DFT results

## TaPt (space group Cmcm), +3% biaxial strain in the (010) plane
PBEsol results
density of states N(E) averaged over approximately E_F ± 0.2 eV: 0.872 states/eV per atom
average electron speed at the Fermi level: 3.366 10⁵ m/s
strain energy: 32.98 meV atom⁻¹
⟨σ_∥⟩ (tension positive): 10.22 GPa

## monoclinic BiSbSnSr2 (space group P2_1/m)
r²SCAN results
mean distance between the bismuth site and the 6 closest atoms: 3.262 Å

## rhombohedral CdMg2S2Se (space group R3m), P = 2 GPa
OFR2 results
V/N: 23.4 Å³/atom

## rhombohedral Al3PtTa2 (space group R-3m)
HSE06 results
lowest zone-centre optic mode frequency (negative when imaginary): 91.99 1/cm

## LaMnSbO6 (space group P312), -2% biaxial strain in the (10-10) plane
B3PW91 results
computed E_g: 4.36 eV

## tetragonal CoNiSi2Zr (space group I-4m2), uniaxial strain ∥ [001]: -2%
LDA results
magnetic moment per atom: 0.15 μB per atom

## monoclinic AgCuGa2S3Te (space group Cm)
r²SCAN results
mean nearest-neighbour (NN) distance of tellurium for a coordination number of 4: 2.648 Å
mean nearest-neighbour (NN) distance of sulfur for a coordination number of 4: 2.370 Å

## tetragonal FePd5V2 (space group I4/mmm)
PBEsol results
magnetic moment per atom: 0.47 μB per atom

## rhombohedral Al3Mg2O8Sc (space group R-3m)
PBEsol results
bulk modulus B_0: 179 GPa

## tetragonal MoRh6Si (space group P4/mmm)
HSE06 results
density of states N(E) averaged over approximately E_F ± 0.2 eV: 0.442 states/eV per atom

## LiCaRuGa3 (space group R3m), +1.5% biaxial strain in the (0001) plane
PET-OMAD-S (machine-learned potential) results
remark: without LO-TO splitting
top zone-centre optical mode: 356 1/cm

## tetragonal Pt4Sn (space group I4/m)
LDA results
density of states N(E) averaged over approximately E_F ± 0.2 eV: 0.724 states/eV per atom

## hexagonal O3V (space group P6_322)
SCAN results
computed E_g: 0.00 eV

## monoclinic Al4GeO8 (space group C2/m), uniaxial strain ∥ [100]: +2%
r²SCAN results
lowest zone-centre optic mode frequency (negative when imaginary): 173.1 1/cm
direction-averaged optical dielectric constant: 3.021
long-wavelength index of refraction (isotropic average): 1.738

## FeRhCoSi (space group F-43m), -1% uniaxial strain along [001]
r²SCAN results
theoretical density: 8.405 g cm⁻³
⟨d_NN⟩: 2.508 Å
distance from silicon to the closest atom in its first coordination shell: 2.508 Å
longest center-to-vertex distance in the Si coordination polyhedron: 2.508 Å
average transverse strain: 0.401 %

## khatyrkite (Al2Cu)
SCAN+rVV10 results
remark: doubtful: it includes the strain energy of another functional's geometry
formation enthalpy: -0.26 eV per atom
measured: formation enthalpy = -9.75 kcal/mol, or -0.141 eV/atom (298 K)